Computed values

Within DFT-r2SCAN, the Zn-doped Σ3 (110) twist grain boundary of bcc Mo (substituting for Mo, 4.75 solute atoms per nm²) is found to have a shortest Zn–Mo interatomic distance of 2.67 Å, a minimum Zn-Zn distance of 2.73 Å, a Bader-analysis charge state of the zinc solute (negative = electrons gained) of -0.16 e and a normal expansion relative to the clean grain boundary of -0.06 Å.